DFT results

compound & case & functional & remark & segregation energy relative to the slab center (negative = favorable) [eV per Ti] \\
\hline
a free-standing (010) film of 6 cation layers cut from polar orthorhombic (Pca21) HfO2 & polar axis c, 2×1 cell, bare, doped with 1 Ti for Hf per 53 Å² cell, dopants in the second cation layer at the face with the higher vacuum level before doping & r2SCAN on r2SCAN+rVV10 geometries & the same calculation in r2SCAN+rVV10 missed its lab check & -0.433 \\
a free-standing (111) film of 6 cation layers cut from polar orthorhombic (Pca21) ZrO2 & polar axis c, with 1 × (OH⁻ added on the positive face and H⁺ added on the negative face), doped with 1 Ti for Zr per 46 Å² cell, dopants in the outermost cation layer at the polarization's negative face & one-shot HSE06 on r2SCAN+rVV10 orbitals and geometries & the same calculation in r2SCAN+rVV10 missed its lab check & -0.230 \\